Calculated properties

SiO2(101) (α-cristobalite, 4.9 single silanols/nm²), band of the antisymmetric Si-Cl stretch of Cl bonded to Si (mixed with the skeletal bend at Si bonded to C, two Cl and O; one mode per cell) at the reacting site after the step O-H* + Si(nPr)Cl3 → O-Si(nPr)Cl2* + HCl, 1.6 nm² cell by rev-vdW-DF2 (remark: not checked against measurements; the product may have lower forms) → infrared intensity (per cell, field normal to the surface) 4.3 km/mol
(0001) face of beta-Si3N4 carrying 6.0 NH2 sites and 6.0 NH sites per nm², band of the antisymmetric N-H stretch of hydrogen-bonded NH2 bonded to Si (mixed with the antisymmetric N-H stretch of weakly hydrogen-bonded NH2 bonded to Si; one mode per cell) at the reacting site after the step Ru(dmbd)(CO)3 → Ru(dmbd)(CO)2* + CO (dmbd = 2,3-dimethylbutadiene), 1.5 nm² cell by r²SCAN+rVV10 (remark: not checked against measurements; the product may have lower forms) → infrared intensity (per cell, field normal to the surface) 51 km/mol
amorphous InGaZnO4 with a surface OH density of 6.9 nm⁻², band of the bend of OH bonded to Ga (mixed with the rock of CH3 bonded to Si; one mode per cell) at the reacting site after the step O-H* + SiMe3(NMe2) → O-SiMe3* + HNMe2, 1.2 nm² cell by DFT (PBEsol) (remark: not checked against measurements; one small patch, and a learned potential made the glass; the product may have lower forms) → infrared intensity (per cell, field normal to the surface) 14 km/mol
Si(110) surface with all other sites capped by H, band of the bend of SiH bonded to three Si (4 modes per cell) beside the reacting site before the step SiHCl3(g) → SiHCl2* + Cl* (at two bonded surface atoms (bare Ge and bare Ge)), 1.3 nm² cell by r²SCAN+rVV10 (remark: not checked against measurements) → infrared intensity (per cell, field normal to the surface) 2.6 km/mol
hydroxylated monoclinic HfO2(-111), with 2.3 terminal OH and 2.3 bridging OH per nm², band of the torsion of OH bonded to Hf (mixed with the Hf-O stretch of OH bonded to Hf; motion of the slab's own bonds; 3 modes per cell) at the reacting site before the step O-H* + HfI4 → O-HfI3* + HI, 1.3 nm² cell by DFT (PBEsol) (remark: not checked against measurements; less sure, as it couples to atoms that were held) → infrared intensity (per cell, field normal to the surface) 7.8 km/mol
Ru(0001) with 0.25 ML of O in hcp hollows, (2×2), band of the antisymmetric Ti-O stretch of O bonded to three Ru and Ti (mixed with the Ru-O stretch of O bonded to three Ru and Ti; one mode per cell) at the reacting site after the step TiCl4 → TiCl3* + Cl*, 1.0 nm² cell by r²SCAN+rVV10 (remark: not checked against measurements; the product may have lower forms) → infrared intensity (per cell, field normal to the surface) 12 km/mol
adsorbate-free (0001) surface of the α polymorph of Al2O3, band of the rock of CH3 bonded to Si (mixed with the Si-C stretch of CH3 bonded to Si; antisymmetric Si-C stretch of CH3 bonded to Si; the 4th highest in wavenumber of 4 such; 2 modes per cell) at the reacting site after the step SiMe3Cl → SiMe3* + Cl*, 1.4 nm² cell by r²SCAN+rVV10 (remark: not checked against measurements; other bonds also changed, which the equation doesn't show; the product may have lower forms) → infrared intensity (per cell, field normal to the surface) 1.1 km/mol